Compound	Case	Method	Remark	Result
amorphous Si₃N₄ with surface densities of 4.3 NH₂ and 4.3 NH per nm²	reaction Mo(CO)6 → MoC6O6(NH2)* (in which the surface's Si-N bond parts, with what it took from the surface in brackets) at a full inhibitor layer of CF3COOH (bound by CF3COOH + NH2* → C2O2F3* + NH3; 3.4 per nm²), surface cell area 1.16 nm², p = 10 Pa	transition-state theory on optB88-vdW//r²SCAN+rVV10	not checked against measurements; its edge-sharing tetrahedra may be unusually reactive; one patch of a glass that a learned potential made; the slab has a lower form; with estimated vibrations	log10(r_net / s⁻¹) per site at 150 °C, competing reactions neglected -19.7; log10(r_net / s⁻¹) per site at 250 °C, competing reactions neglected -16.0; log10(r_net / s⁻¹) per site at 350 °C, competing reactions neglected -13.5
amorphous SiO2 with 4.1 OH per nm²	reaction O-H* + HfCpCl3 → O-HfCl3* + CpH (HfCpCl3 = trichloro(cyclopentadienyl)hafnium) at a full inhibitor layer of acetic acid (bound by AcOH + OH* → C2H3O2* + H2O; 3.4 per nm²), 1.45 nm² cell, gas at 10 Pa	transition-state theory on rev-vdW-DF2//r²SCAN+rVV10	not checked against measurements; one patch of a glass that a learned potential made; the slab has a lower form; with estimated vibrations	log10(r_net / s⁻¹) per site at 150 °C, competing reactions neglected -21.9; log10(r_net / s⁻¹) per site at 250 °C, competing reactions neglected -18.2; log10(r_net / s⁻¹) per site at 350 °C, competing reactions neglected -15.6
clean tungsten (110) surface	reaction Mo(CO)6 → Mo(CO)5* + CO* at a full inhibitor layer of N,N-dimethylaniline (bound by PhNMe2 → C8H10N* + ½ H2; 2.0 per nm²), less one molecule per cell,, surface cell area 1.48 nm², p = 10 Pa	transition-state theory on optB88-vdW//r²SCAN+rVV10	not checked against measurements; from a constrained structure, not a true saddle; other bonds change too; the product can fall back, so it assumes a further step that takes 1 s; with estimated vibrations	log10(r_net / s⁻¹) per site at 150 °C, competing reactions neglected 1.2; log10(r_net / s⁻¹) per site at 250 °C, competing reactions neglected 0.9; log10(r_net / s⁻¹) per site at 350 °C, competing reactions neglected 0.8
amorphous HfO2 with 6.7 OH per nm²	reaction O-H* + MoO2Cl2 → O-MoO2Cl* + HCl at a full inhibitor layer of acetylacetone (enol) (bound by Hacac + OH* → C5H7O2* + H2O; 3.3 per nm²), 1.19 nm² cell, gas at 10 Pa	transition-state theory on optB88-vdW//r²SCAN+rVV10	not checked against measurements; from a constrained structure, not a true saddle; one patch of a glass that a learned potential made; with estimated vibrations	log10(r_net / s⁻¹) per site at 250 °C, competing reactions neglected -3.2; log10(r_net / s⁻¹) per site at 400 °C, competing reactions neglected -2.7; log10(r_net / s⁻¹) per site at 550 °C, competing reactions neglected -2.3
amorphous Al₂O₃ with 7.2 OH/nm²	reaction Mo(CO)6 → Mo(CO)5* + CO at a full inhibitor layer of hexanethiol (bound by HexSH + OH* → C6H13S* + H2O; 4.5 per nm²), surface cell area 1.11 nm², p = 10 Pa	transition-state theory on optB88-vdW//r²SCAN+rVV10	not checked against measurements; from a constrained structure, not a true saddle; one patch of a glass that a learned potential made; the final products' energy is unknown; the slab has a lower form; with estimated vibrations	log10(r_net / s⁻¹) per site at 150 °C, competing reactions neglected -55.1; log10(r_net / s⁻¹) per site at 250 °C, competing reactions neglected -44.6; log10(r_net / s⁻¹) per site at 350 °C, competing reactions neglected -37.5
clean ruthenium (0001) surface	reaction CoCp(CO)2 → CoCp(CO)2* (between the inhibitors; CoCp(CO)2 = dicarbonyl(cyclopentadienyl)cobalt) at a full inhibitor layer of (dimethylamino)trimethylsilane (bound by SiMe3(NMe2) → SiC5H14N* + ½ H2; 1.9 per nm²), surface cell area 1.57 nm², p = 10 Pa	transition-state theory on r²SCAN+rVV10	not checked against measurements; from a constrained structure, not a true saddle; other bonds change too; the inhibitors move aside, over an unknown barrier; the top may be a constrained point on the way into the layer; with estimated vibrations	log10(r_net / s⁻¹) per site at 150 °C, competing reactions neglected -5.6; log10(r_net / s⁻¹) per site at 250 °C, competing reactions neglected -4.8; log10(r_net / s⁻¹) per site at 350 °C, competing reactions neglected -4.2
bare Cu(111)	reaction [C4H9S]* + HfCl4 → Cl* + [C4H9S]HfCl3 at a full inhibitor layer of butanethiol (bound by BuSH → C4H9S* + ½ H2; 6.1 per nm²), less one molecule per cell,, 1.48 nm² cell, gas at 10 Pa	transition-state theory on rev-vdW-DF2//r²SCAN+rVV10	not checked against measurements; from a constrained structure, not a true saddle; the products lie above the transition state; the separated products may be too high; the top may be a constrained point on the way into the layer; with estimated vibrations	log10(r_net / s⁻¹) per site at 150 °C, competing reactions neglected -9.4; log10(r_net / s⁻¹) per site at 250 °C, competing reactions neglected -7.7; log10(r_net / s⁻¹) per site at 350 °C, competing reactions neglected -6.6